- rhombohedral V3Mo3Ge2 in R32: PBEsol elastic stiffness constant C33 388.7 GPa, elastic stiffness constant C44 136.1 GPa, ν_H 0.270, v_L (polycrystal) 6.762 km s⁻¹, isotropic aggregate V_S 3.797 km s⁻¹, Debye temperature Θ_D from the average sound velocity 524.0 K
- trigonal BaScHg2Al2 in P-3m1: BEEF-vdW elastic stiffness constant C33 74.07 GPa, elastic stiffness constant C44 26.48 GPa, ν_H 0.240, v_L (polycrystal) 3.628 km s⁻¹, isotropic aggregate V_S 2.122 km s⁻¹, Debye temperature Θ_D from the average sound velocity 236.6 K
- trigonal MgScCuP2 in P3m1: PBEsol elastic stiffness constant C33 57.56 GPa, elastic stiffness constant C44 42.35 GPa, ν_H 0.222, v_L (polycrystal) 5.707 km s⁻¹, isotropic aggregate V_S 3.412 km s⁻¹, Debye temperature Θ_D from the average sound velocity 436.1 K
- rhombohedral Ge3C in R-3m: PBEsol elastic stiffness constant C33 231.0 GPa, elastic stiffness constant C44 46.90 GPa, ν_H 0.246, v_L (polycrystal) 5.197 km s⁻¹, isotropic aggregate V_S 3.017 km s⁻¹, Debye temperature Θ_D from the average sound velocity 384.6 K
- rhombohedral NiWF6 in R-3: r2SCAN elastic stiffness constant C33 99.81 GPa, elastic stiffness constant C44 42.37 GPa, largest on-site spin moment 1.683 Bohr magnetons, ν_H 0.237, v_L (polycrystal) 3.407 km s⁻¹, isotropic aggregate V_S 2.001 km s⁻¹
- trigonal BaSeWO6 in P3: PBEsol elastic stiffness constant C33 54.03 GPa, elastic stiffness constant C44 28.06 GPa, ν_H 0.319, v_L (polycrystal) 3.674 km s⁻¹, isotropic aggregate V_S 1.894 km s⁻¹, Debye temperature Θ_D from the average sound velocity 252.4 K
- trigonal CsPbBiI6 in P312: LDA (remark: doubtful: it relaxed to a cell whose proportions differ from the given one's by over 8%) elastic stiffness constant C33 16.12 GPa, elastic stiffness constant C44 3.66 GPa, ν_H 0.410, v_L (polycrystal) 1.851 km s⁻¹, isotropic aggregate V_S 0.723 km s⁻¹, Debye temperature Θ_D from the average sound velocity 67.50 K
- MgSc2HfO6 in R3: r2SCAN elastic stiffness constant C33 258.4 GPa, elastic stiffness constant C44 84.86 GPa, ν_H 0.291, v_L (polycrystal) 7.200 km s⁻¹, isotropic aggregate V_S 3.911 km s⁻¹, Debye temperature Θ_D from the average sound velocity 574.2 K
- hexagonal ScTiN in P-6m2: PBEsol elastic stiffness constant C33 252.9 GPa, elastic stiffness constant C44 51.80 GPa, ħω_p (directional average) 2.245 eV, unscreened plasma energy in the basal plane 2.379 eV, intraband plasma frequency ω_p (E ∥ c) 1.949 eV, bulk resistivity × MFP, directional mean 29.81 10⁻¹⁶ Ω m²
- K2CdSnCl6 in R-3: PBEsol elastic stiffness constant C33 28.92 GPa, elastic stiffness constant C44 8.33 GPa, highest zone-center phonon frequency of the computed cell 253.6 cm⁻¹, ν_H 0.366, v_L (polycrystal) 3.569 km s⁻¹, isotropic aggregate V_S 1.641 km s⁻¹
- Hf2VMo2 in R-3m: HSE06 elastic stiffness constant C33 258.4 GPa, elastic stiffness constant C44 47.87 GPa, ν_H 0.373, v_L (polycrystal) 4.380 km s⁻¹, isotropic aggregate V_S 1.969 km s⁻¹, Debye temperature Θ_D from the average sound velocity 255.3 K
- CaMg2Au2 in I4/mmm: PBEsol elastic stiffness constant C33 116.9 GPa, elastic stiffness constant C44 18.74 GPa, ν_H 0.361, v_L (polycrystal) 3.451 km s⁻¹, isotropic aggregate V_S 1.608 km s⁻¹, Debye temperature Θ_D from the average sound velocity 192.7 K
- rhombohedral Mg2CdZnO4 in R-3m: PBEsol elastic stiffness constant C33 298.0 GPa, elastic stiffness constant C44 65.18 GPa, ν_H 0.295, v_L (polycrystal) 6.716 km s⁻¹, isotropic aggregate V_S 3.620 km s⁻¹, Debye temperature Θ_D from the average sound velocity 552.1 K
- rhombohedral LiScTe2 in R-3m: PBEsol elastic stiffness constant C33 59.70 GPa, elastic stiffness constant C44 22.40 GPa, ν_H 0.238, v_L (polycrystal) 3.764 km s⁻¹, isotropic aggregate V_S 2.208 km s⁻¹, Debye temperature Θ_D from the average sound velocity 249.5 K
- tetragonal WPtRu in P4/nmm: PBEsol elastic stiffness constant C33 506.5 GPa, elastic stiffness constant C44 113.5 GPa, ħω_p (directional average) 5.498 eV, unscreened plasma energy in the basal plane 6.395 eV, bulk resistivity × MFP, directional mean 9.401 10⁻¹⁶ Ω m², ρ_0λ within the basal plane 6.913 10⁻¹⁶ Ω m²
- trigonal Ru3IrNi2 in P3m1: PBEsol elastic stiffness constant C33 511.9 GPa, elastic stiffness constant C44 110.8 GPa, ν_H 0.304, v_L (polycrystal) 6.028 km s⁻¹, isotropic aggregate V_S 3.201 km s⁻¹, Debye temperature Θ_D from the average sound velocity 457.1 K
- trigonal RbAu3Te2 in P-3m1: PBEsol elastic stiffness constant C33 12.11 GPa, elastic stiffness constant C44 15.31 GPa, ν_H 0.298, v_L (polycrystal) 1.668 km s⁻¹, isotropic aggregate V_S 0.895 km s⁻¹, Debye temperature Θ_D from the average sound velocity 93.77 K
- ScAl4Sb4P in I-4: PBEsol elastic stiffness constant C33 78.87 GPa, elastic stiffness constant C44 20.84 GPa, highest zone-center phonon frequency of the computed cell 388.4 cm⁻¹, alloy formation enthalpy from the I-4 parent compounds ScAl4P5 and ScAl4Sb5 29.23 meV per atom, ν_H 0.360, v_L (polycrystal) 4.448 km s⁻¹
- MgHgSi2Sb4 in I-4: PBEsol elastic stiffness constant C33 63.35 GPa, elastic stiffness constant C44 28.63 GPa, ν_H 0.311, v_L (polycrystal) 3.823 km s⁻¹, isotropic aggregate V_S 2.002 km s⁻¹, Debye temperature Θ_D from the average sound velocity 214.8 K
- ZrWNb2N4 in P3m1: PBEsol elastic stiffness constant C33 564.3 GPa, elastic stiffness constant C44 165.0 GPa, ν_H 0.276, v_L (polycrystal) 7.428 km s⁻¹, isotropic aggregate V_S 4.132 km s⁻¹, Debye temperature Θ_D from the average sound velocity 623.7 K
- BaMnCoP2 in I-4m2: r2SCAN elastic stiffness constant C33 121.7 GPa, elastic stiffness constant C44 52.64 GPa, ν_H 0.243, v_L (polycrystal) 5.490 km s⁻¹, isotropic aggregate V_S 3.199 km s⁻¹, Debye temperature Θ_D from the average sound velocity 403.6 K
- tetragonal LaZn3Ga in I4mm: PBEsol elastic stiffness constant C33 119.0 GPa, elastic stiffness constant C44 56.65 GPa, ħω_p (directional average) 5.236 eV, unscreened plasma energy in the basal plane 5.127 eV, intraband plasma frequency ω_p (E ∥ c) 5.447 eV, bulk resistivity × MFP, directional mean 13.39 10⁻¹⁶ Ω m²
- tetragonal YZrGe in P4/nmm: PBEsol elastic stiffness constant C33 184.3 GPa, elastic stiffness constant C44 49.12 GPa, ν_H 0.279, v_L (polycrystal) 4.893 km s⁻¹, isotropic aggregate V_S 2.709 km s⁻¹, Debye temperature Θ_D from the average sound velocity 318.8 K
- tetragonal IrNiCuAl3 in P4mm: PBEsol elastic stiffness constant C33 239.3 GPa, elastic stiffness constant C44 124.7 GPa, ν_H 0.281, v_L (polycrystal) 5.901 km s⁻¹, isotropic aggregate V_S 3.257 km s⁻¹, Debye temperature Θ_D from the average sound velocity 463.7 K